Simulation summary

1. BeHfTe (space group P4/nmm): r²SCAN+rVV10 net moment 0.00 μB/atom
2. Ce2Ba3O7 (space group #139): r²SCAN density 6.05 g/cm³, energy above competing phases 31 meV/atom, cohesive energy 6.12 eV/atom
3. Cu3Pd4Sb (space group #51): r²SCAN+rVV10 energy of formation -0.25 eV/atom
4. BeCd2O3 (space group #36): derived from HSE06, and from the study of doping limits (r²SCAN, against HSE06's band edges) span between the two doping limits 2.77 eV